DFT results

compound  symmetry  case  experiment  functional  remark  result
IrLiRbCl6  P-31m, no. 162  -  -  r2SCAN meta-GGA  -  atomic volume 25.6 Å3/atom
AlAgSiS4  I-4, no. 82  -  -  MS0  -  formation energy from the elements -0.79 eV atom⁻¹
Cs2GeCl5Br  I4mm, no. 107  -  -  DFT (PBEsol)  -  electron band mass 0.55 m0
coloradoite (mercury(II) telluride)  -  -  formation enthalpy -7.6 kcal/mol, or -0.165 eV/atom (298 K)  optPBE-vdW  -  formation energy from the elements -0.07 eV atom⁻¹
Bi3Ca7O2  I4/mmm, no. 139  ε_biax = +2.4% in the (001) plane  -  HSEsol  -  atomic volume 24.9 Å3/atom
Bi2NiCs2  Cmcm, no. 63  -  -  r2SCAN meta-GGA  -  atomic volume 39.9 Å3/atom
Pd3Cd4  Immm  -  -  MACE-MPA-0 (machine-learned potential)  -  atomic volume 18.1 Å3/atom
C5FeO5  C2/c  at 1 GPa  -  r²SCAN+rVV10  -  electron band mass 3.53 m0
C6H3F5O3Se  P-1, no. 2  -  -  HSE06+D3(BJ)  -  atomic volume 11.7 Å3/atom
BiRh3Mn2  P-3m1, no. 164  -  -  PBEsol+SOC  -  calculated energy band gap 0.00 eV
Al4Y3GdO12  Pm, no. 6  -  -  DFT (PBEsol)  -  atomic volume 10.2 Å3/atom
SnCd2GeP2As2  C2, no. 5  -  -  WC  doubtful: it includes the strain energy of another functional's geometry  formation energy from the elements -0.07 eV atom⁻¹
AuInTeSe  P4mm  -  -  DFT (PBEsol)  -  density ρ 9.031 g/cc; average distance from each atom to its closest neighbor 2.761 angstrom; unit cell dimension a 4.086 angstrom; lattice constant c 11.41 angstrom; ⟨d⟩ from the Te site to its 6 NNs 2.909 angstrom
ZnCuS2  P3m1, no. 156  -  -  r2SCAN meta-GGA  -  optical reflectivity at a wavelength of 589 nm 4.366 %; real refractive index (589 nm) 1.114; extinction coefficient at 589 nm 0.436; real refractive index (193 nm) 2.553; extinction coefficient at 193 nm 1.601
PtNiMo2  Pmm2, no. 25  at 6 GPa  -  r²SCAN+SOC  -  atomic volume 13.8 Å3/atom
molybdenum  -  -  -  HSE06 hybrid DFT  -  electronic density of states near the Fermi level (within about 0.2 eV) 0.434 states/eV per atom; Fermi velocity averaged over the Fermi surface 9.734 10⁵ m/s
InPt5Ge  P4/mmm, no. 123  -  -  r²SCAN-L  -  electronic density of states near the Fermi level (within about 0.2 eV) 0.457 states/eV per atom
OsBaF6  R-3m, no. 166  at 2.5 GPa  -  r²SCAN+D3(BJ)-ATM  -  atomic volume 14.1 Å3/atom
OsBeSi  I4mm, no. 107  -  -  HSE06 hybrid DFT  -  atomic volume 11.2 Å3/atom
La2Mg3O6  R3m, no. 160  -  -  HSE06 hybrid DFT  -  calculated energy band gap 2.20 eV
Ge2S3Se  Pm  -  -  DFT-LDA  doubtful: it includes the strain energy of another functional's geometry  formation energy from the elements -0.31 eV atom⁻¹
SnSc6GeN  F-43m, no. 216  -  -  HSE06 hybrid DFT  -  calculated energy band gap 0.00 eV
Cd3S2Te  Cm, no. 8  ε_biax = +4.5% in the (001) plane  -  DFT (PBEsol)  doubtful: two programs disagree under PBEsol  E_strained − E_unstrained 27.97 meV/atom
germanium(IV) selenide  P-3m1, no. 164  -  -  r²SCAN+rVV10  -  B0 38 GPa
LaSiNbO6  P-31c, no. 163  -  -  HSE06 hybrid DFT  -  B0 168 GPa
CoFe2Cr  I-4m2, no. 119  -  -  MACE-MPA-0 (machine-learned potential)  without LO-TO splitting  highest optical phonon frequency at Γ 195 1/cm
Ce2AsCl2I  P4mm, no. 99  under uniaxial strain of +2% in the [001] direction  -  DFT (PBEsol)  -  atomic volume 25.1 Å3/atom
Ag3Ca4Ge  R-3m, no. 166  -  -  MS0  -  electronic density of states near the Fermi level (within about 0.2 eV) 0.419 states/eV per atom
Pb3CaGe2O8  C2, no. 5  under uniaxial strain of +1% in the [010] direction  -  r²SCAN+SOC  -  atomic volume 15.4 Å3/atom
Ni2CrZn5O8  P4/mmm, no. 123  -  -  SevenNet-0 (machine-learned potential)  -  elastic modulus C44 46.37 GPa; Poisson's ratio (Hill) 0.377; longitudinal wave velocity of the polycrystalline aggregate 5.883 km/s; isotropic aggregate VS 2.611 km/s; Debye temperature ΘD from the average sound velocity 406.0 K
Au3SrGe  P4/nmm, no. 129  -  -  DFT (PBEsol)  -  electronic density of states near the Fermi level (within about 0.2 eV) 0.434 states/eV per atom
Ni2IrTa  P4/mmm, no. 123  in the unit cell of TaCoNi2  -  AM05  -  magnetic moment 0.00 μ_B/atom